[r2SCAN] Al₄W in Cm (remark: metallic, and in good metals electrons carry most of the heat): Pugh's ductility index (B/G) = 1.49, longitudinal sound velocity vL = 6.24 km/s, transverse speed of sound = 3.71 km/s, average sound speed v_avg = 4.11 km/s, θ_Debye = 487 K, amorphous limit of the lattice thermal conductivity = 1.2 W/mK
[r2SCAN] AuCV₂ in P6₃/mmc (remark: metallic, and in good metals electrons carry most of the heat): Pugh's ductility index (B/G) = 2.12, longitudinal sound velocity vL = 5.63 km/s, transverse speed of sound = 3.03 km/s, average sound speed v_avg = 3.39 km/s, θ_Debye = 436 K, amorphous limit of the lattice thermal conductivity = 1.2 W/mK
[r2SCAN] LaMg₉Pd₃ in C2/m (remark: metallic, and in good metals electrons carry most of the heat): Pugh's ductility index (B/G) = 2.38, longitudinal sound velocity vL = 4.69 km/s, transverse speed of sound = 2.44 km/s, average sound speed v_avg = 2.73 km/s, θ_Debye = 297 K, amorphous limit of the lattice thermal conductivity = 0.71 W/mK
[r2SCAN] Sc2FeRu5B2 in P4/mbm (remark: metallic, and in good metals electrons carry most of the heat): Pugh's ductility index (B/G) = 2.12, longitudinal sound velocity vL = 6.52 km/s, transverse speed of sound = 3.50 km/s, average sound speed v_avg = 3.91 km/s, θ_Debye = 497 K, amorphous limit of the lattice thermal conductivity = 1.4 W/mK
[r2SCAN] GaPtSc₂ in P2₁/m (remark: metallic, and in good metals electrons carry most of the heat): Pugh's ductility index (B/G) = 2.25, longitudinal sound velocity vL = 4.36 km/s, transverse speed of sound = 2.30 km/s, average sound speed v_avg = 2.57 km/s, θ_Debye = 288 K, amorphous limit of the lattice thermal conductivity = 0.71 W/mK
[r2SCAN] VZn₅ in Cmmm (remark: metallic, and in good metals electrons carry most of the heat): Pugh's ductility index (B/G) = 1.86, longitudinal sound velocity vL = 4.80 km/s, transverse speed of sound = 2.69 km/s, average sound speed v_avg = 2.99 km/s, θ_Debye = 369 K, amorphous limit of the lattice thermal conductivity = 0.97 W/mK
[r2SCAN] AsCeORu in P4/nmm (remark: metallic, and in good metals electrons carry most of the heat): Pugh's ductility index (B/G) = 1.71, longitudinal sound velocity vL = 4.58 km/s, transverse speed of sound = 2.63 km/s, average sound speed v_avg = 2.92 km/s, θ_Debye = 337 K, amorphous limit of the lattice thermal conductivity = 0.82 W/mK
[r2SCAN] Ga₃NiRu₂ in P4/mmm (remark: metallic, and in good metals electrons carry most of the heat): Pugh's ductility index (B/G) = 2.17, longitudinal sound velocity vL = 5.76 km/s, transverse speed of sound = 3.08 km/s, average sound speed v_avg = 3.44 km/s, θ_Debye = 435 K, amorphous limit of the lattice thermal conductivity = 1.2 W/mK
[r2SCAN] Ag₃InSr in Cm (remark: metallic, and in good metals electrons carry most of the heat): Pugh's ductility index (B/G) = 4.41, longitudinal sound velocity vL = 3.00 km/s, transverse speed of sound = 1.25 km/s, average sound speed v_avg = 1.42 km/s, θ_Debye = 145 K, amorphous limit of the lattice thermal conductivity = 0.36 W/mK
[r²SCAN+rVV10] IrS₄Ta in Pmn2₁: Pugh's ductility index (B/G) = 1.87, longitudinal sound velocity vL = 3.43 km/s, transverse speed of sound = 1.92 km/s, average sound speed v_avg = 2.14 km/s, θ_Debye = 237 K, amorphous limit of the lattice thermal conductivity = 0.56 W/mK
[r²SCAN+rVV10] Sb₄Se₃ in R-3m (remark: metallic, and in good metals electrons carry most of the heat): Pugh's ductility index (B/G) = 1.70, longitudinal sound velocity vL = 3.24 km/s, transverse speed of sound = 1.86 km/s, average sound speed v_avg = 2.07 km/s, θ_Debye = 202 K, amorphous limit of the lattice thermal conductivity = 0.42 W/mK
[r²SCAN+rVV10] AlBiIn₂Se₆ in C2/c: Pugh's ductility index (B/G) = 1.89, longitudinal sound velocity vL = 2.24 km/s, transverse speed of sound = 1.24 km/s, average sound speed v_avg = 1.39 km/s, θ_Debye = 134 K, amorphous limit of the lattice thermal conductivity = 0.28 W/mK
[r2SCAN] Al₃VZr₂ in R-3m (remark: metallic, and in good metals electrons carry most of the heat): Pugh's ductility index (B/G) = 1.27, longitudinal sound velocity vL = 7.09 km/s, transverse speed of sound = 4.40 km/s, average sound speed v_avg = 4.85 km/s, θ_Debye = 552 K, amorphous limit of the lattice thermal conductivity = 1.3 W/mK
[r2SCAN] Mg₁₅Zr in P-6m2 (remark: metallic, and in good metals electrons carry most of the heat): Pugh's ductility index (B/G) = 1.92, longitudinal sound velocity vL = 5.90 km/s, transverse speed of sound = 3.27 km/s, average sound speed v_avg = 3.64 km/s, θ_Debye = 384 K, amorphous limit of the lattice thermal conductivity = 0.87 W/mK
[r2SCAN] ordered ZnGa₀.₅Al₂.₅ in Cmcm (remark: metallic, and in good metals electrons carry most of the heat): Pugh's ductility index (B/G) = 2.76, longitudinal sound velocity vL = 5.30 km/s, transverse speed of sound = 2.62 km/s, average sound speed v_avg = 2.94 km/s, θ_Debye = 341 K, amorphous limit of the lattice thermal conductivity = 0.89 W/mK
[r2SCAN] CCr₂V in Cmcm (remark: metallic, and in good metals electrons carry most of the heat): Pugh's ductility index (B/G) = 1.91, longitudinal sound velocity vL = 8.53 km/s, transverse speed of sound = 4.74 km/s, average sound speed v_avg = 5.27 km/s, θ_Debye = 732 K, amorphous limit of the lattice thermal conductivity = 2.2 W/mK